Calculated properties

compound; system; theory; remark; result
F⁻-induced Si–Ge bond scission in the SiGe model cluster Si(GeH3)(OH)2-GeH3 in water; associative pathway, 4 additional explicit waters, etchant concentration 1 mol/L; r2SCAN-D4/SMD//B3LYP-D4; "this method missed its lab check; the change with temperature is unreliable; ωB97M-V's barriers for Ge and SiGe are far above those from measured etch rates"; log10 of the Eyring rate per bond in s⁻¹ (80 °C, 1 mol/L of etchant) 7.3
aqueous Si–C bond cleavage in the low-k SiCOH model cluster Si(OH)F2–CH3 by H2O with the assistance of ethylenediamine; associative pathway, 3 additional explicit waters, etchant concentration 1 mol/L; ωB97M-V/C-PCM//B3LYP-D4; "this method missed its lab check; the change with temperature is unreliable"; log10 of the Eyring rate per bond in s⁻¹ (80 °C, 1 mol/L of etchant) -10.2
the aqueous oxidation of the Si-H bond of Si(SiH3)F2-H (a cluster model of silicon) by peracetic acid with HF; 3 further explicit waters, etchant at 1 mol/L, its parts already together, multistep oxidation; PBE0-D3(BJ)/SMD//B3LYP-D4; "this method missed its lab check; the change with temperature is unreliable"; log10 of the Eyring rate per bond in s⁻¹ (80 °C, 1 mol/L of preassociated etchant) 2.7
wet-etch step in which aqueous OH⁻ and N(CH3)4⁺ together break the Ge-Si bond of the SiGe model GeH(SiH3)2-SiH3; explicit solvation by 3 extra waters, 1 molar etchant in preassociated form, direct channel, not via an adduct; ωB97M-V/C-PCM//B3LYP-D4; "this method missed its lab check; the change with temperature is unreliable; ωB97M-V's barriers for Ge and SiGe are far above those from measured etch rates"; log10 of the Eyring rate per bond in s⁻¹ (80 °C, 1 mol/L of preassociated etchant) -5.7
oxidation of the Si–Ge bond in the SiGe cluster model Si(GeH3)(OH)2-GeH3 by HO2⁻ in water; explicit solvation by 4 extra waters, 1 molar etchant, oxidation in more than one elementary step; r2SCAN-D4/SMD//B3LYP-D4; "this method missed its lab check; the change with temperature is unreliable; ωB97M-V's barriers for Ge and SiGe are far above those from measured etch rates"; log10 of the Eyring rate per bond in s⁻¹ (80 °C, 1 mol/L of etchant) 6.9
the aqueous cleavage of the Ti-N bond of Ti(OOH)(OH)2-NHTi(OH)3 (a cluster model of titanium nitride in peroxide) by H2O2 (keeping its O-O bond); 3 further explicit waters, etchant at 1 mol/L, a path on which the metal first binds the new group; ωB97M-V/C-PCM//B3LYP-D4; "this method missed its lab check; the change with temperature is unreliable; the vibrations don't confirm a saddle; the metal has fewer neighbors than in many solids, so may react far more easily than its film; the metal may hold too few waters; ωB97M-V's barriers on metals are below measured ones; forms with a further bridge, which can be much lower, were left out"; log10 of the Eyring rate per bond in s⁻¹ (80 °C, 1 mol/L of etchant) 4.7
Si-O bond-breaking step in wet etching of SiO2 (modeled by the Si(OH)F2-OSiH3 cluster) by liquid water; no extra explicit H2O, [etchant] = 1 M, associative mechanism; DLPNO-CCSD(T)/CBS//B3LYP-D4 plus ωB97M-V/SMD solvation; "this method missed its lab check; the change with temperature is unreliable"; "log10 of the Eyring rate per bond in s⁻¹ (80 °C, in pure water) -7.4; log10 of the Eyring rate per bond in s⁻¹ (160 °C, in pure water) -4.6"
OH⁻ attack on SiH(SiH3)2-H (a cluster representing silicon) with Si–H cleavage in water; associative pathway, 2 additional explicit waters, etchant concentration 1 mol/L; DLPNO-CCSD(T)/CBS//B3LYP-D4 plus ωB97M-V/SMD solvation; "this method missed its lab check; the change with temperature is unreliable; rough, as its top isn't a saddle"; log10 of the Eyring rate per bond in s⁻¹ (80 °C, 1 mol/L of etchant) 2.2
the aqueous cleavage of the Sn-O bond of Sn(OH)3-OSn(OH)3 (a cluster model of SnO2) by F⁻; 4 further explicit waters, etchant at 1 mol/L, a path on which the metal first binds the new group; ωB97M-V/C-PCM//B3LYP-D4; "this method missed its lab check; the change with temperature is unreliable; the metal has fewer neighbors than in many solids, so may react far more easily than its film; the metal may hold too few waters; ωB97M-V's barriers on metals are below measured ones; forms with a further bridge, which can be much lower, were left out"; log10 of the Eyring rate per bond in s⁻¹ (80 °C, 1 mol/L of etchant) 6.0
the aqueous oxidation of the Si-Ge bond of Si(OH)-Ge at a corner of a ten-atom cage cut from silicon and capped with H, as on a (111) face, with Si elsewhere (a cluster model of SiGe) by HO2⁻; 3 further explicit waters, etchant at 1 mol/L, multistep oxidation; LC-ωPBE-D3(BJ)/SMD//B3LYP-D4; "this method missed its lab check; the change with temperature is unreliable; ωB97M-V's barriers for Ge and SiGe are far above those from measured etch rates"; log10 of the Eyring rate per bond in s⁻¹ (80 °C, 1 mol/L of etchant) 3.1
Zr–N bond cleavage in ZrF3-NHZr(OH)3 (a cluster model of the oxidized zirconium nitride surface) by F⁻ in aqueous solution; 3 additional explicit water molecules, 1 M etchant, pathway in which the metal first binds the incoming group; LC-ωPBE-D3(BJ)/SMD//B3LYP-D4; "this method missed its lab check; the change with temperature is unreliable; the metal has fewer neighbors than in many solids, so may react far more easily than its film; the metal may hold too few waters; ωB97M-V's barriers on metals are below measured ones; forms with a further bridge, which can be much lower, were left out"; log10 of the Eyring rate per bond in s⁻¹ (80 °C, 1 mol/L of etchant) 0.7
Si-N cleavage by F⁻(aq) + NH4⁺(aq) in Si(OH)3-NHSi(OH)3 (SiN cluster model); 1 M pre-complexed etchant, +3 explicit H2O, associative route; PBE0-D3(BJ)/SMD//B3LYP-D4; "this method missed its lab check; the change with temperature is unreliable; ωB97M-V's Si-N barriers are far below those from measured etch rates"; log10 of the Eyring rate per bond in s⁻¹ (80 °C, 1 mol/L of preassociated etchant) 5.8
wet-etch step in which aqueous HF2⁻ and NH4⁺ together break the Al-N bond of the AlN model Al(OH)2(H2O)-NHAl(OH)2(H2O); via initial addition of the incoming ligand to the metal, 1 M etchant as a preformed complex, 3 added explicit waters; ωB97M-V/SMD//B3LYP-D4; "this method missed its lab check; the metal has fewer neighbors than in many solids, so may react far more easily than its film; the metal may hold too few waters; ωB97M-V's barriers on metals are below measured ones; forms with a further bridge, which can be much lower, were left out"; log10 of the Eyring rate per bond in s⁻¹ (25 °C, 1 mol/L of preassociated etchant) 5.1
F⁻-induced Si–Si bond scission in the silicon model cluster SiH2(SiH3)–SiH3 in water; associative pathway, 2 additional explicit waters, etchant concentration 1 mol/L; PBE0-D3(BJ)/SMD//B3LYP-D4; "this method missed its lab check; the change with temperature is unreliable; rough, as its top isn't a saddle"; log10 of the Eyring rate per bond in s⁻¹ (80 °C, 1 mol/L of etchant) -2.3
Si–Si bond cleavage in the silicon cluster model SiH3-SiH3 by HF2⁻ in aqueous solution; associative pathway, 2 additional explicit waters, etchant concentration 1 mol/L; r2SCAN-D4/SMD//B3LYP-D4; "this method missed its lab check; the change with temperature is unreliable"; log10 of the Eyring rate per bond in s⁻¹ (80 °C, 1 mol/L of etchant) -2.6
cleavage of the Si–O bond in the Hf silicate model cluster SiF3-OHf(OH)3 by aqueous HF; associative pathway, 3 additional explicit waters, etchant concentration 1 mol/L; LC-ωPBE-D3(BJ)/SMD//B3LYP-D4; "this method missed its lab check; the change with temperature is unreliable; the metal has fewer neighbors than in many solids, so may react far more easily than its film; the metal may hold too few waters; forms with a further bridge, which can be much lower, were left out"; log10 of the Eyring rate per bond in s⁻¹ (80 °C, 1 mol/L of etchant) 6.9